crystal & symmetry & case & method & remark & formation enthalpy [eV] \\
\hline
YCoGe & Pnma & neutral point defect V_Co, Co-rich chemical potentials & r²SCAN & - & 0.55 \\
alpha-Ga4GeO8 & - & neutral point defect V_Ga, Wyckoff position 4i (0.46, 0, 0.28), Ga-rich limit & r²SCAN & - & 9.34 \\
yavapaiite-type BaGe(PO4)2 & - & neutral point defect V_O, Wyckoff position 4i (0.23, 0, 0.55), O-rich limit & r²SCAN & - & 4.49 \\
Fe3Al2Si4 & Cmcm & neutral point defect V_Fe, 4c site (0, 0.15, 0.25), under Fe-rich conditions & r²SCAN & - & 2.34 \\
SrPd5Ga2 & Immm & neutral point defect V_Sr, Sr-rich chemical potentials & r²SCAN & - & 3.55 \\
Ba2Zn2As2O & P6_3/mmc & neutral point defect V_Zn, Zn-rich chemical potentials & r²SCAN & - & 2.08 \\
perovskite SrIrO3 & Pnma & neutral Ir vacancy, Ir-rich & r²SCAN & - & 0.31 \\
monoclinic aluminum niobate & - & neutral point defect V_Nb, Nb-rich chemical potentials & r²SCAN & - & 13.10 \\
Mg3V2O8 & Cmce & neutral V vacancy, V-rich & r²SCAN & - & 13.15 \\
ordered ZnSn0.5Si0.5P2 & I-4 & neutral point defect V_Si, Si-rich chemical potentials & r²SCAN & ends as P on Si's site beside a vacancy of P & 2.34 \\
Be2PN3 & Cmc2_1 & neutral point defect V_N, lattice site 4a (0 0.35 0.86), μ_N at the N-rich limit & r²SCAN & - & 4.62 \\
ordered AgGaSe0.5S1.5 & C2 & neutral point defect V_Se, Se-rich chemical potentials & r²SCAN & - & 2.53 \\
β′-arsenic telluride & P2_1/m & neutral point defect V_Te, in the tellurium-rich limit, 2e position at fractional coordinates 0.77, 0.25, 0.35 & r2SCAN+rVV10 & - & 0.95 \\
FeTi2O2(PO4)2 & P21/c & neutral O vacancy, site 4e at 0.06 0.75 0.91, O-rich & r2SCAN+U & - & 4.89 \\
ZrCo6Ge6 & P6/mmm & neutral point defect V_Ge, in the germanium-rich limit, 2e position at fractional coordinates 0, 0, 0.34 & r²SCAN & - & 1.26 \\
cesium difluorophosphate & Pnma & neutral point defect V_P, P-rich chemical potentials & r²SCAN & - & 10.86 \\
Fe2BP3O12 & P6_3/m & neutral point defect V_O, Wyckoff position 12i (0.16, 0.73, 0.58), O-rich limit & r2SCAN+U & - & 4.61 \\
La2Fe2O3S2 & I4/mmm & neutral point defect V_Fe, Fe-rich chemical potentials & r²SCAN & - & 0.08 \\
ZnAs2 & P21/c & neutral Zn vacancy, site 4e at 0.08 0.25 0.39, Zn-rich & r²SCAN & - & 1.95 \\
BaNi2Si2 & Cmcm & neutral point defect V_Ni, Ni-rich chemical potentials & r²SCAN & - & 1.66 \\
manganese phosphorus trisulfide & C2/m & neutral point defect V_S, Wyckoff position 8j (0.24, 0.34, 0.25), S-rich limit & r2SCAN+rVV10 & - & 1.46 \\
Mo3RhB3 & Cmcm & neutral point defect V_Rh, Rh-rich chemical potentials & r²SCAN & - & 1.84 \\
Mg3NF3 & Pm-3m & neutral Mg vacancy, Mg-rich & r²SCAN & - & 5.85 \\
SrCu2O4 & I4_1/a & neutral point defect V_Cu, Cu-rich chemical potentials & r²SCAN & - & 4.52 \\
Sr2BN2Cl & Pnma & neutral point defect V_N, 4c site (0.29, 0.25, 0.2), under N-rich conditions & r²SCAN & - & 4.07 \\
Ni21Zn2B20 & I4/mmm & neutral Zn vacancy, Zn-rich & r²SCAN & - & 1.07 \\
NiPd4 & I4/mmm & neutral point defect V_Pd, in the palladium-rich limit, 4e position at fractional coordinates 0, 0, 0.2 & r²SCAN & - & 1.30 \\
TlIn3F10 & Pmma & neutral point defect V_F, Wyckoff position 4i (0.04, 0, 0.32), F-rich limit & r²SCAN & - & 4.92 \\
yttrium orthovanadate & I4_1/amd & neutral point defect Vac_V, V-rich chemical potentials & r²SCAN & - & 13.72 \\
Mn2CoGa & Imm2 & neutral Ga vacancy, Ga-rich & r²SCAN & ends as Co on Ga's site beside a vacancy of Co & 1.80 \\
BaIr2Si2 & P2_1/c & neutral point defect V_Si, in the silicon-rich limit, 4e position at fractional coordinates 0.44, 0.65, 0.69 & r²SCAN & - & 3.73 \\
Y2Pd2In & P4/mbm & neutral point defect V_Y, Y-rich chemical potentials & r²SCAN & - & 3.26 \\